Computed values

[HSE06] tetragonal RuCo2Ga3 [#123]: heat of formation = -0.20 eV per atom
[GGA-PBEsol] orthorhombic SnGeSi4 [#44], pressurized to 1 GPa: frequency of the lowest Γ-point optical mode (negative values denote imaginary frequencies) = 69.76 cm⁻¹, κl,avg (300 K) = 42.49 W/m-K, mean κ_lat of the monoisotopic crystal at T = 300 K = 47.58 W/m-K
[LDA] CaMnAs [P4/nmm]: computed band gap = 0.00 eV
[r²SCAN] rhombohedral Ga7AlP8 [#160]: lattice parameter a = 3.858 Å, c = 75.57 Å, D_calc = 3.901 g cm⁻³, mean distance to the closest neighbouring atom = 2.361 Å
[DD-r²SCANH] SrO3 [Aea2], on the lattice of CaO3: computed band gap = 6.44 eV
[r²SCAN] Ba2BiI [R-3m] (remark: doubtful): hole eff. mass (directional harmonic avg.) = 0.619 mₑ
[r²SCAN+SOC] orthorhombic BaSrCdF6 [#44]: heat of formation = -3.59 eV per atom
[GGA-PBEsol] monoclinic LaCN2Br [#11]: low-frequency dielectric constant = 14.2
[r²SCAN] rhombohedral Ba2Mg3Zn [#166]: volume per atom = 31.7 Å3/atom
[GGA-PBEsol] orthorhombic Ti3MoN2 [#74] (remark: without LO-TO splitting): top zone-centre optical mode = 681 cm⁻¹
[MS-B86bl] tetragonal Sr2Ca2Ru4SiGe3 [#107], +2.4% equibiaxial strain in (001): density of states within about 0.4 eV of the Fermi energy = 0.373 states/eV per atom
[M05] trigonal Mg2PbS3 [#164], -1% equibiaxial strain in (0001): computed band gap = 2.38 eV